{"compound": "YCu4Zn2", "space_group": "I4/mmm", "system": "+0.75% biaxial strain in the (001) plane", "method": "r2SCAN meta-GGA", "remark": "without LO-TO splitting", "maximum zone-center phonon frequency (no LO-TO splitting) [cm^-1]": 270}
{"compound": "CuSr", "space_group": "R-3m", "system": "-2% uniaxial strain along [0001]", "method": "HSE06 hybrid DFT", "remark": "without LO-TO splitting", "maximum zone-center phonon frequency (no LO-TO splitting) [cm^-1]": 159}
{"compound": "Cd₂AuAgCs₂Se₄", "space_group": "C2/m", "method": "r2SCAN meta-GGA", "directional harmonic mean hole mass ⟨1/m_h*⟩⁻¹ [m_0]": 0.802, "ω_max(Γ) of the simulation cell [cm^-1]": 231.8, "ΔE_mix vs. Cmme CsAuCdSe₂ and Cmme CsAgCdSe₂ [meV atom⁻¹]": -2.719}
{"compound": "PdSe₂Br₆", "space_group": "P-1", "system": "at 3 GPa", "method": "rVV10", "minimum optical phonon frequency ω_min at the Γ point (imaginary modes negative) [cm^-1]": 46.29}
{"compound": "RhInNa₂Cl₆", "space_group": "R3", "method": "r2SCAN meta-GGA", "magnetization M [μ_B/atom]": 0.20}
{"compound": "Ir₃CoTa₂", "space_group": "R-3m", "method": "MS-PBEl", "atomic volume [Å³ per atom]": 14.8}
{"compound": "AlIn₅N₆", "space_group": "P-4m2", "method": "r2SCAN meta-GGA", "E_form [eV per atom]": -0.30}
{"compound": "ZrSi₄C₅", "space_group": "P3m1", "method": "DFT (PBEsol)", "remark": "doubtful", "orientationally averaged electronic relative permittivity ε_r,∞": 10.67, "directionally averaged long-wavelength refractive index": 3.267}
{"compound": "AlIrMoW", "space_group": "F-43m", "method": "DFT (PBEsol)", "E_form [eV per atom]": -0.25}
{"compound": "BiNbLi₂O₆", "space_group": "R-3", "method": "DFT-LDA", "remark": "doubtful: it includes the strain energy of another functional's geometry", "E_form [eV per atom]": -2.23}
{"compound": "HfSiGe₂O₈", "space_group": "Pmmm", "method": "DFT (PBEsol)", "bulk modulus [GPa]": 231}
{"compound": "ZnMg₂As₂", "space_group": "P3m1", "method": "PET-MAD-S 1.6 (machine-learned potential)", "atomic volume [Å³ per atom]": 20.1}
{"compound": "Sr2LaCu", "space_group": "P4mm", "method": "mBEEF", "atomic volume [Å³ per atom]": 37.8}
{"compound": "TiW₂Ta", "space_group": "Pm", "method": "optB86b-vdW", "average DOS within approximately ±0.2 eV of the Fermi level [states/eV per atom]": 1.058, "average band velocity magnitude at E_F [10⁵ m/s]": 3.987}
{"compound": "Ga5As2Sb3", "space_group": "R3m", "method": "r2SCAN meta-GGA", "E_form [eV per atom]": -0.29}
{"compound": "HgLi₂SiSe₂Te₂", "space_group": "Fmm2", "system": "+1.2% shear strain between [010] and [100]", "method": "r2SCAN meta-GGA", "minimum optical phonon frequency ω_min at the Γ point (imaginary modes negative) [cm^-1]": 20.92}